First-principles data

rhombohedral P2O3 (R3m, rhombohedral) by rev-vdW-DF2 → lowest optical phonon at the zone centre (negative if imaginary) -25.16 cm⁻¹
LaLuO3 (P3m1), at 3 GPa by GGA-PBEsol → lowest optical phonon at the zone centre (negative if imaginary) 103.3 cm⁻¹, mean lattice thermal conductivity at 300 K 6.040 W/(m K), lattice thermal conductivity across the c axis at 300 K 5.820 W/(m K), lattice thermal conductivity along the c axis at 300 K 6.480 W/(m K), mean lattice thermal conductivity at 300 K with a single isotope of each element 6.041 W/(m K)
Ba2SrAs2 (P-3m1) by GGA-PBEsol → lowest optical phonon at the zone centre (negative if imaginary) 70.01 cm⁻¹, mean lattice thermal conductivity at 300 K 0.982 W/(m K), lattice thermal conductivity across the c axis at 300 K 0.973 W/(m K), lattice thermal conductivity along the c axis at 300 K 1.001 W/(m K), mean lattice thermal conductivity at 300 K with a single isotope of each element 0.983 W/(m K)
Nb2AuC (R-3m), +1% biaxial strain in the (10-10) plane by HSE → lowest optical phonon at the zone centre (negative if imaginary) 71.61 cm⁻¹
BeZnCd4Te6 (Cm) by r²SCAN → lowest optical phonon at the zone centre (negative if imaginary) 33.99 cm⁻¹, mean electronic relative permittivity 7.382, long-wavelength refractive index (mean over directions) 2.717
Hg3MoN4 (Pmn21) by PET-OMat-S (machine-learned potential) → lowest optical phonon at the zone centre (negative if imaginary) 23.03 cm⁻¹
Cs5F4Br (C2/m) by HSE → lowest optical phonon at the zone centre (negative if imaginary) 31.98 cm⁻¹
rhombohedral GaGeAs (R-3m, rhombohedral), fixed GaGeSb cell by MACE-MPA-0 (machine-learned potential) → lowest optical phonon at the zone centre (negative if imaginary) 48.10 cm⁻¹
hexagonal CdCaAsH (P63mc, hexagonal), under uniaxial strain of +0.5% in the [11-20] direction by GAM → lowest optical phonon at the zone centre (negative if imaginary) 52.83 cm⁻¹
LaCuTe (P4/nmm), on the lattice of LaAuTe by PET-OMat-S (machine-learned potential) → lowest optical phonon at the zone centre (negative if imaginary) -46.62 cm⁻¹
tetragonal yttrium osmium aluminum boride YOs2Al2B (P4/mmm, tetragonal) by GGA-PBEsol → lowest optical phonon at the zone centre (negative if imaginary) 59.04 cm⁻¹
hexagonal nickel gallium antimonide Ni2GaSb (P-6m2, hexagonal) by HSE → lowest optical phonon at the zone centre (negative if imaginary) 144.6 cm⁻¹